When a bilayer of GaSe-type GaInS2 (S-In-Ga-S from the bottom) on HfSe2 in AbC CbbC stacking (sites lettered from the bottom, anions in capitals, strained to a common lattice) is calculated with optB86b-vdW (remark: not checked against measurements; sensitive to the choice of valence shells), the energy relative to AbC AccA stacking is 75.82 meV per unit cell and the interlayer spacing between the facing atomic planes is 3.612 Å.
We ran optB86b-vdW on a bilayer of GaSe-type GaInS2 (S-In-Ga-S from the bottom) on ZrS2 midway between AbC AccA and AbC BaaB stacking (sites lettered from the bottom, anions in capitals, strained to a common lattice) (remark: not checked against measurements) and found that its energy relative to AbC AccA stacking is 19.42 meV per unit cell, its interlayer spacing between the facing atomic planes is 3.093 Å and its electrostatic potential step (vacuum above minus below) is 389.8 mV.
We ran r2SCAN+rVV10 on a bilayer of GaSe-type GaInS2 (S-In-Ga-S from the bottom) on SnS2 in AbC CbbC stacking (sites lettered from the bottom, anions in capitals, strained to a common lattice) (remark: not checked against measurements) and found that its energy relative to AbC AccA stacking is 71.16 meV per unit cell, its interlayer spacing between the facing atomic planes is 3.743 Å and its electrostatic potential step (vacuum above minus below) is 414.3 mV.